{"compound": "La2AgGa7", "space_group": "No. 115", "method": "r²SCAN", "shear modulus G [GPa]": 39.7, "E-modulus [GPa]": 102, "Poisson coefficient": 0.28, "ρ [g/cm3]": 7.11, "inverse volume compressibility [GPa]": 77.3, "universal anisotropy index A^U": 0.13}
{"compound": "MgPdTeO6", "space_group": "No. 163", "method": "r²SCAN", "shear modulus G [GPa]": 73.4, "E-modulus [GPa]": 186, "Poisson coefficient": 0.27, "ρ [g/cm3]": 5.83, "inverse volume compressibility [GPa]": 122, "universal anisotropy index A^U": 0.71}
{"compound": "Sr2Pd2Sn", "space_group": "No. 15", "method": "r²SCAN", "shear modulus G [GPa]": 22.3, "E-modulus [GPa]": 59.0, "Poisson coefficient": 0.32, "ρ [g/cm3]": 6.59, "inverse volume compressibility [GPa]": 55.7, "universal anisotropy index A^U": 0.26}
{"compound": "SrAu2Ge2", "space_group": "I4/mmm", "method": "r²SCAN", "shear modulus G [GPa]": 29.2, "E-modulus [GPa]": 77.9, "Poisson coefficient": 0.33, "ρ [g/cm3]": 9.70, "inverse volume compressibility [GPa]": 77.7, "universal anisotropy index A^U": 0.86, "experiment": "density 9.89 g/cm³ (ThCr2Si2 type, X-ray density, X-ray diffraction)"}
{"compound": "Gd5O4(SeO3)2Br3", "space_group": "No. 12", "method": "r²SCAN", "shear modulus G [GPa]": 29.1, "E-modulus [GPa]": 74.6, "Poisson coefficient": 0.28, "ρ [g/cm3]": 6.44, "inverse volume compressibility [GPa]": 46.2, "universal anisotropy index A^U": 2.6}
{"compound": "Sr4Mg3Ag2", "space_group": "C2/m", "method": "r²SCAN", "shear modulus G [GPa]": 9.5, "E-modulus [GPa]": 24.9, "Poisson coefficient": 0.31, "ρ [g/cm3]": 3.51, "inverse volume compressibility [GPa]": 21.3, "universal anisotropy index A^U": 2.1}
{"compound": "Ba13Sn8Si6As22", "space_group": "I-42m", "method": "r²SCAN+rVV10", "shear modulus G [GPa]": 18.9, "E-modulus [GPa]": 48.7, "Poisson coefficient": 0.29, "ρ [g/cm3]": 5.29, "inverse volume compressibility [GPa]": 37.3, "universal anisotropy index A^U": 1.0}
{"compound": "Sr3Pd3Ga", "space_group": "C2/m", "method": "r²SCAN", "shear modulus G [GPa]": 20.3, "E-modulus [GPa]": 52.9, "Poisson coefficient": 0.30, "ρ [g/cm3]": 6.04, "inverse volume compressibility [GPa]": 44.3, "universal anisotropy index A^U": 0.27}
{"compound": "Ca2MgTeO6", "space_group": "C2/m", "method": "r²SCAN", "shear modulus G [GPa]": 73.3, "E-modulus [GPa]": 187, "Poisson coefficient": 0.28, "ρ [g/cm3]": 4.65, "inverse volume compressibility [GPa]": 138, "universal anisotropy index A^U": 0.29}
{"compound": "Ti3Ni2Si3", "space_group": "Cmcm", "method": "r²SCAN", "shear modulus G [GPa]": 92.2, "E-modulus [GPa]": 236, "Poisson coefficient": 0.28, "ρ [g/cm3]": 5.29, "inverse volume compressibility [GPa]": 176, "universal anisotropy index A^U": 0.53}
{"compound": "SrCa(O2)2", "space_group": "C2/m", "method": "r²SCAN", "shear modulus G [GPa]": 36.6, "E-modulus [GPa]": 95.0, "Poisson coefficient": 0.30, "ρ [g/cm3]": 3.87, "inverse volume compressibility [GPa]": 68.7, "universal anisotropy index A^U": 2.6}
{"compound": "Ca2RuP4", "space_group": "Pbca", "method": "r²SCAN", "shear modulus G [GPa]": 57.3, "E-modulus [GPa]": 142, "Poisson coefficient": 0.24, "ρ [g/cm3]": 3.74, "inverse volume compressibility [GPa]": 88.9, "universal anisotropy index A^U": 0.83}
{"compound": "Sc2CrVO6", "space_group": "No. 146", "method": "r²SCAN+U", "shear modulus G [GPa]": 76.3, "E-modulus [GPa]": 204, "Poisson coefficient": 0.33, "ρ [g/cm3]": 4.48, "inverse volume compressibility [GPa]": 201, "universal anisotropy index A^U": 0.17}
{"compound": "TaFeRuPt", "space_group": "No. 47", "method": "r²SCAN", "shear modulus G [GPa]": 118, "E-modulus [GPa]": 306, "Poisson coefficient": 0.30, "ρ [g/cm3]": 15.2, "inverse volume compressibility [GPa]": 248, "universal anisotropy index A^U": 0.56}
{"compound": "Zr3RhPd2Al3", "space_group": "No. 189", "method": "r²SCAN", "shear modulus G [GPa]": 46.4, "E-modulus [GPa]": 126, "Poisson coefficient": 0.36, "ρ [g/cm3]": 7.04, "inverse volume compressibility [GPa]": 150, "universal anisotropy index A^U": 2.4}
{"compound": "MnCo3Al4", "space_group": "P4/mmm", "method": "r²SCAN", "shear modulus G [GPa]": 109, "E-modulus [GPa]": 261, "Poisson coefficient": 0.19, "ρ [g/cm3]": 5.94, "inverse volume compressibility [GPa]": 141, "universal anisotropy index A^U": 0.75}
{"compound": "Zr3CoRu2", "space_group": "No. 123", "method": "r²SCAN", "shear modulus G [GPa]": 79.2, "E-modulus [GPa]": 206, "Poisson coefficient": 0.30, "ρ [g/cm3]": 8.66, "inverse volume compressibility [GPa]": 169, "universal anisotropy index A^U": 0.21}
{"compound": "Y2Ru4IrB4", "space_group": "No. 69", "method": "r²SCAN", "shear modulus G [GPa]": 88.4, "E-modulus [GPa]": 232, "Poisson coefficient": 0.31, "ρ [g/cm3]": 9.03, "inverse volume compressibility [GPa]": 204, "universal anisotropy index A^U": 0.18}
{"compound": "La5SnGe2", "space_group": "No. 140", "method": "r²SCAN", "shear modulus G [GPa]": 26.9, "E-modulus [GPa]": 67.7, "Poisson coefficient": 0.26, "ρ [g/cm3]": 6.30, "inverse volume compressibility [GPa]": 46.2, "universal anisotropy index A^U": 0.13}
{"compound": "NaFeP2O6F2", "space_group": "P21/c", "method": "r²SCAN+U", "shear modulus G [GPa]": 28.7, "E-modulus [GPa]": 73.6, "Poisson coefficient": 0.28, "ρ [g/cm3]": 3.08, "inverse volume compressibility [GPa]": 48.9, "universal anisotropy index A^U": 1.8}
{"compound": "Hf2Pd9Sb", "space_group": "No. 123", "method": "r²SCAN", "shear modulus G [GPa]": 75.7, "E-modulus [GPa]": 199, "Poisson coefficient": 0.32, "ρ [g/cm3]": 12.5, "inverse volume compressibility [GPa]": 180, "universal anisotropy index A^U": 0.17}
{"compound": "Ti6FeTe2", "space_group": "P-62m", "method": "r²SCAN", "shear modulus G [GPa]": 62.9, "E-modulus [GPa]": 160, "Poisson coefficient": 0.27, "ρ [g/cm3]": 6.35, "inverse volume compressibility [GPa]": 117, "universal anisotropy index A^U": 0.19}
{"compound": "CaGeS2", "space_group": "No. 26", "method": "r²SCAN", "shear modulus G [GPa]": 29.8, "E-modulus [GPa]": 73.6, "Poisson coefficient": 0.23, "ρ [g/cm3]": 3.47, "inverse volume compressibility [GPa]": 44.6, "universal anisotropy index A^U": 1.3}
{"compound": "MoPd2Au", "space_group": "No. 160", "method": "r²SCAN", "shear modulus G [GPa]": 24.8, "E-modulus [GPa]": 71.3, "Poisson coefficient": 0.44, "ρ [g/cm3]": 13.4, "inverse volume compressibility [GPa]": 190, "universal anisotropy index A^U": 10}